formula	symmetry	system	functional	remark	result
hydroxylated m-ZrO2(-111) with 4.5 × 10¹⁴ bridging OH/cm²	-	HfCl4 adsorbed on a full inhibitor layer of acetylacetone (enol) (bound by Hacac + OH* → C5H7O2* + H2O; 3.0 per nm²), less one molecule per cell,, 1.33 nm² cell, gas at 10 Pa	transition-state theory on r2SCAN+rVV10	not checked against measurements; the reference layer relaxed to a lower form; with estimated vibrations	log10 θ_mol,eq (fractional, non-reactive) at 250 °C 0.0
O2 adsorbed on Ru(0001) precovered with 2.9 tmm per nm²	-	1.02 nm² cell, tmm: trimethylenemethane	optB88-vdW//rev-vdW-DF2	the same calculation in rev-vdW-DF2 missed its lab check on clean surfaces; an adsorbed state may be short-lived	energy of adsorption (negative = exothermic) -2.26 eV
amorphous InGaZnO4 of low density (5.24 g/cm³)	-	O atom (bonded to 1 In, 1 Ga and 1 Zn at 1.84 to 2.09 Å), defect-free, quenched sample 5	HSE06 on r2SCAN geometries	such values missed their lab check; a learned potential made the glass	¹⁷O quadrupolar coupling constant C_Q 3.99 MHz
O2 adsorbed on GaN(0001) with OH on 3/4 of the top Ga atoms and H2O on the remaining 1/4	-	coverage 0.95 per nm², intact	RPBE-D3//r2SCAN+rVV10	not checked against measurements; the slab has an unscreened polarization field; the surface is metastable, as it has a lower form	adsorption energy, defined as E(adsorbate/surface) − E(surface) − E(free adsorbate) -0.10 eV
SiC	P6_3mc, no. 186	Si PKA, 4H polytype, on one of the polytype's inequivalent sites, bonded to 4 C, 192-atom cell at 0 K, kicked about 3° off the line of one of its bonds, away from that neighbour, 69° from pointing at a bonded neighbour, 69° from the c axis, on a line that passes 1.6 Å from the C atom 3.2 Å ahead, one trajectory after a recoil of 24.8 eV	r2SCAN molecular dynamics	-	kinetic energy of the primary knock-on atom at 38.94 fs 0.73 eV; kinetic energy of the primary knock-on atom at 55.05 fs 0.06 eV; kinetic energy of the primary knock-on atom at 84.29 fs 0.02 eV; kinetic energy of the primary knock-on atom at 123.28 fs 0.39 eV; kinetic energy of the primary knock-on atom at 185.01 fs 0.17 eV; kinetic energy of the primary knock-on atom at 275.99 fs 0.04 eV
gaseous BBrI2	-	name: bromodiiodoborane	r2SCAN-D4//ωB97X-D3(BJ)	this method's mean absolute error is over its lab check's limit	vertical ionization potential 9.04 eV
B-Nb2O5	-	Zr-on-Nb substitution	r2SCAN	-	unpaired-spin count for q = 0 1; unpaired-spin count for q = -1 0.0
HF on the fluorinated (001) surface of monoclinic HfO2 carrying 7.6 bridging F atoms per nm²	-	coverage 0.95 per nm², reacted: split into F (on Hf) and H (on O), 1 F-H bond opened	RPBE-D3//r2SCAN+rVV10	not checked against measurements; one of several forms of this termination; the surface is metastable, as it has a lower form	adsorption energy with surface reaction, referenced to the gas-phase molecule (exothermic negative) -1.24 eV
the gas-phase ion-pair formation e⁻ + MoHF2 → MoHF⁺ + F⁻ + e⁻	-	-	PBE0-D3(BJ)//ωB97X-D3(BJ)	not checked against measurements	thermochemical threshold Eth(0 K) 10.59 eV
amorphous mixed oxide of indium, gallium and zinc in the atomic proportions 1:3:2	-	Ga atom (neighbours O at 1.82, 1.85, 1.86 and 1.92 Å; nearest metal In at 3.01 Å; 4.53 Å from the defect) at an O vacancy (charge +1; the missing O was bonded to 2 In, 1 Ga and 1 Zn; nearest metals In at 2.0 Å, In at 2.0 Å, Ga at 2.2 Å, Zn at 2.5 Å and Zn at 3.6 Å)	HSE06 on r2SCAN geometries	a learned potential made the glass; this form is never the stable one in HSE06	l = 0 component of the spin population in the atom's PAW augmentation sphere 0.008 electrons; l = 1 projected spin population in the atom's PAW augmentation sphere 0.009 electrons; d component of the site-projected spin magnetisation (PAW sphere) 0.001 electrons
O vacancy in the vicinity of the a-InGa3Zn2O8/a-HfO2 interface	-	0.1 Å into the amorphous HfO2 from interface 2, total charge +2, reaction: H in the O vacancy + H on a nearby anion → the vacancy + H2	r2SCAN	one path at one site in one model; the reactants have a lower arrangement; only H's modes are counted; not checked against measurements	ZPE correction to Ea,fwd with ordinary hydrogen (protium) -0.121 eV; ZPE(TS) − ZPE(initial state), D isotope -0.085 eV; ZPE(transition state) − ZPE(final state) for hydrogen -0.054 eV; zero-point vibrational energy correction to the reverse activation barrier, deuterium isotope -0.038 eV; ΔE_ZPE (reaction, H) -0.066 eV; reaction-energy shift from zero-point motion for ²H -0.047 eV
clean C54-TiSi2(001)	-	reaction HfCp2Me2 → Hf(C5H5)2Me* + Me* (with further changes of bonds; HfCp2Me2 = bis(cyclopentadienyl)dimethylhafnium), 1.57 nm² cell	r2SCAN+rVV10	this method missed its lab check on barriers; a lower path may exist; a lower, reacted state exists; the slab has a lower form	activation barrier from the adsorbed state 0.72 eV
gaseous SiH3(OSiMe3)	-	name: (trimethylsiloxy)silane	ωB97M-V without VV10//ωB97X-D3(BJ)	-	net dipole moment 1.04 D
clean iridium (111) surface	-	reaction BuSH → SBu* + H* (by S-H scission; BuSH = butanethiol), 1.02 nm² cell, gas at 10 Pa	transition-state theory on r2SCAN+rVV10	this method missed its lab check on sticking probabilities	log10 of the net turnover frequency in s⁻¹ at 150 °C, neglecting competing reactions 4.4; log10 of the net turnover frequency in s⁻¹ at 250 °C, neglecting competing reactions 4.4; log10 of the net turnover frequency in s⁻¹ at 350 °C, neglecting competing reactions 4.3; log10 of the net turnover frequency in s⁻¹ at 450 °C, neglecting competing reactions 4.3
an isolated pair of neutral Co and Hf atoms	-	lowest electronic state found	scalar-relativistic r2SCAN	-	highest occupied molecular orbital energy at a separation of 0.3 Å -5.12 eV; highest occupied molecular orbital energy at a separation of 0.35 Å -6.60 eV; highest occupied molecular orbital energy at a separation of 0.4 Å -5.49 eV; highest occupied molecular orbital energy at a separation of 0.45 Å -4.88 eV; highest occupied molecular orbital energy at a separation of 0.5 Å -4.47 eV; highest occupied molecular orbital energy at a separation of 0.6 Å -3.72 eV
YF3(010)	-	reaction Y* + 3 F* + 3 HNMe2(g) → Y vacancy + Y(NMe2)3(g) + 3 HF(g) at a top Y atom (originally bonded to 8 F), 1.66 nm² cell	ωB97M-V//r2SCAN+rVV10	r2SCAN+rVV10 missed its lab check on which materials etch	total reaction energy per atom removed 11.08 eV
Pt	Fm-3m, no. 225	1/6[11-2](111) slip, under 3% tensile strain along the plane's normal, counting the work against that constant stress	r2SCAN	not checked against measurements	ideal shear strength (atoms relaxed only normal to the slip plane) 2.41 GPa; generalized stacking fault energy (GSFE) at the end of the slip path, relaxed only normal to the fault plane 247 mJ/m²
protonolysis channel of the gas-phase MoCl4 + CH3CH(CH3)OH reaction leading to Mo(CH3CH(CH3)O)Cl3 + HCl	-	-	r2SCAN-D4//ωB97X-D3(BJ)	the same calculation in ωB97M-V missed its lab check on activation energies; the saddle lies below the separated products	enthalpy of activation at 298 K (triplet pathway, from separated reactants) -19.5 kJ/mol
Ge	Fd-3m	slip by 1/6[11-2] on (111), in the glide set, under 3% tensile strain along the plane's normal, counting the work against that constant stress	PBEsol on r2SCAN geometries	not checked against measurements	unstable stacking energy, atoms relaxed only perpendicular to the fault plane 1305 mJ/m²; generalized stacking fault energy (GSFE) at the end of the slip path, relaxed only normal to the fault plane 60.7 mJ/m²
reactant adduct in the vapor-phase ligand-exchange step MoBr4 + Al(CH3)2Cl → MoBr3Cl + Al(CH3)2Br	-	triplet	ωB97M-V//ωB97X-D3(BJ)	not checked against measurements	ΔH_298 with respect to the isolated reactants -32.4 kJ/mol
two-atom system of uncharged Kr and I in free space	-	lowest electronic state found, relative to the separate atoms	scalar-relativistic r2SCAN	not checked against measurements	interaction energy at a separation of 0.7 Å 965.5 eV; interaction energy at a separation of 0.8 Å 589.4 eV; interaction energy at a separation of 0.9 Å 372.6 eV; interaction energy at a separation of 1 Å 246.2 eV; interaction energy at a separation of 1.1 Å 168.3 eV; interaction energy at a separation of 1.2 Å 117.3 eV
gaseous SiMeI2	-	name: diiodo(methyl)silicon	ωB97X-D3(BJ)	-	Hirshfeld partial charge on silicon 0.20 e; methyl ligand Hirshfeld charge q(Me) -0.05 e; partial charge per I atom (Hirshfeld) -0.07 e; integrated spin density on the Si atom (Hirshfeld partitioning) 0.63; CH3 spin population (Hirshfeld) 0.09; unpaired spin population on each iodine from Hirshfeld analysis 0.14
B2 AgY	-	r2SCAN structure	PBEsol + Boltzmann transport with a constant relaxation time	the same calculation in r2SCAN missed its lab check on Hall coefficients for a constant mean free path	normal Hall coefficient at 295 K (low field, negative for n-type conduction) 1.48 ×10⁻¹⁰ m³/C
the gas-phase reaction [Pb(OiPr)2]2 → 2 Pb(OiPr)2	-	-	a collision-limit estimate on PBE0-D3(BJ)	not checked against measurements	log10 of an upper bound on the high-pressure rate constant in s⁻¹ at 200 °C 2.1; log10 of an upper bound on the high-pressure rate constant in s⁻¹ at 300 °C 5.5; log10 of an upper bound on the high-pressure rate constant in s⁻¹ at 400 °C 7.8